First-principles data

| Compound | Symmetry | Functional | Remark | Result |
|---|---|---|---|---|
| BST50 | R3m | DFT (r2SCAN) | - | volume per atom 12.5 Å³ per atom |
| Pd3Ir2NiSi3 | Pm | DFT (PBEsol) | - | theoretical VBM–CBM gap 0.00 eV |
| AuSn8Sb | C222 | DFT (r2SCAN) | doubtful: it includes the strain energy of another functional's geometry | ΔHf 0.12 eV/atom |
| Ge5SiN8 | F-43m | GLLB-SC | doubtful | direction-averaged hole mass mh (harmonic mean) 0.794 m_0 |